First-principles data

Calculations on orthorhombic ordered Mg0.75Hg0.25S [Cmmm, No. 65] with HSE06 yield a computed VBM–CBM gap of 1.15 eV.
With PET-OMat-S (machine-learned potential), we obtain for A15 V3Al (remark: without LO-TO splitting) a highest-frequency Γ mode without LO–TO splitting of 343 cm-1.
Calculations on MoRuAu [Fmm2] with vdW-DF-C09 yield a density of electronic states g(E) within roughly 0.4 eV on either side of the Fermi level of 0.806 states/eV per atom.
With LDA, we obtain for orthorhombic Ca2PbSb2 [Immm, No. 71] a lowest ω_opt(Γ) (< 0 if imaginary) of 54.08 cm-1.